Calculations on LiMgAs in F-43m (P = 5 GPa) with LDA+SOC yield an average volume per atom of 17.4 Å³/atom.
With rSCAN, we obtain for half-Heusler ScNiSb an orientationally averaged effective hole mass (harmonic average) of 0.317 m_0.